Computed values

Task: estimate the r2SCAN result for TcRbF₅ (space group C2/c).
Answer: mean atomic volume 17.1 A^3/atom

Q: What does r²SCAN+U give for Mn₂Nd₂BaO₇ (space group I4/mmm)?
A: The degree of spin polarization of the current is 100 %.

Task: estimate the r²SCAN+U result for CeCaTlBr₆ (space group P3̄1c).
Answer: mean atomic volume 38.6 A^3/atom

Task: estimate the r2SCAN result for BaMg4Ag2Au (space group R-3m).
Answer: 5p-projected electron count per Ba site in the occupied bands 6.0, barycentre of the filled part of the Ba 5p band referenced to the Fermi energy -14.16 eV, 4d-projected electron count per Ag site in the occupied bands 9.9, barycentre of the filled part of the Ag 4d band referenced to the Fermi energy -5.04 eV, 5d-projected electron count per Au site in the occupied bands 9.8 and barycentre of the filled part of the Au 5d band referenced to the Fermi energy -5.17 eV

Task: estimate the HSE06 result for V₈MgO₂₀ (space group Pm).
Answer: maximum magnitude of the atomic-sphere moment μ(V) 0.69 Bohr magnetons

Q: What does r2SCAN give for Ca6Pd2Si (space group P-62m)?
A: The Vzz at the Pd nucleus is -3.61 ×10²¹ V/m², the Pd-site field-gradient asymmetry parameter is 0.00, the Pd quadrupolar coupling constant CQ (absolute value) is 57.6 MHz, the highest NQR transition frequency for Pd is 17.3 MHz, the Vzz at the Si nucleus is -2.14 ×10²¹ V/m² and the Si-site field-gradient asymmetry parameter is 0.00.

Q: What does r2SCAN give for K2Am2Ti3O10 (space group Fmm2)?
A: The 3d-projected electron count per Ti site in the occupied bands is 2.0, the Ti 3d-band center vs. VBM (occupied states) is -4.44 eV, the 2p-projected electron count per O site in the occupied bands is 4.9 and the O 2p-band center vs. VBM (occupied states) is -3.54 eV.

Q: What does r²SCAN+rVV10 give for Sc₅RbTe₈ (space group C2/m)?
A: The energy above the ground-state hull is 0.0 meV atom⁻¹, the cohesive energy is 4.46 eV per atom, the ρ_calc is 5.03 g/cm^3 and the energy of formation including the spin-orbit interaction is -1.460 eV per atom.

Task: estimate the r2SCAN result for ruthenium-99 Mössbauer spectra of SnRuY₄ (space group C2/c).
Answer: δ(Ru) relative to metallic Ru 0.17 mm/s, e²qQ for Ru -0.94 mm/s, Vzz at the Ru nucleus -12.1 ×10²¹ V/m² and Ru-site field-gradient asymmetry parameter 0.25

Task: estimate the r²SCAN+rVV10 result for AcLa₂Cs₃Se₆ (space group C2/m).
Answer: E(VB) − E(VB−1) 0.00 eV

Q: What does r2SCAN give for CaLa2Mg (space group Immm)?
A: The interband contribution to ε2 at 0.5 eV is 74, the interband contribution to ε2 at 0.75 eV is 57, the interband contribution to ε2 at 1 eV is 42, the interband contribution to ε2 at 1.25 eV is 31, the interband contribution to ε2 at 1.5 eV is 26 and the interband contribution to ε2 at 2 eV is 18.

Task: estimate the r2SCAN result for pseudo-hollandite Cr₅TlS₈.
Answer: 6s-projected electron count per Tl site in the occupied bands 1.9, Tl 6s-band center vs. VBM (occupied states) -4.79 eV, 6p-projected electron count per Tl site in the occupied bands 0.9, 3d-projected electron count per Cr site in the occupied bands 4.7, Cr 3d-band center vs. VBM (occupied states) -2.38 eV and 3p-projected electron count per S site in the occupied bands 4.7

Task: estimate the r²SCAN+rVV10 shifted to the HSE06 gap result for ScLuS₂Cl₂ (space group Pmm2).
Answer: refractive index along the a axis at 589 nm 2.26, refractive index along the b axis at 589 nm 2.41 and refractive index nc at 589 nm 2.13

Task: estimate the r2SCAN result for Al₃Nb₄ (space group P6/mmm).
Answer: second-order elastic constant C11 282 GPa, second-order elastic constant C12 108 GPa, second-order elastic constant C13 89.8 GPa, second-order elastic constant C33 352 GPa and second-order elastic constant C44 88.2 GPa

Task: estimate the r2SCAN result for Ge13Si16P3 (space group P1).
Answer: 3p-projected electron count per P site in the occupied bands 3.5 and barycentre of the filled part of the P 3p band referenced to the Fermi energy -5.68 eV

Q: What does r²SCAN shifted to the HSE06 gap give for Mo₂TlKO₈ (space group P3̄m1)?
A: The n(E ⊥ c) at 589 nm is 1.89 and the refractive index nc at 589 nm is 1.93.